First-principles data

Calculations on the reaction C2F3O* + H2 → C2HF3O + H* at a full inhibitor layer of CF3COOH (bound by CF3COOH → C2OF3* + O* + ½ H2; 3.9 per nm²) on bare Mo(110) (1.54 nm² cell) with r2SCAN+rVV10 yield a lower bound on the imaginary frequency of the transition state of 564 1/cm and a zero-point correction to the TS energy referenced to the separated reactants of 0.07 eV.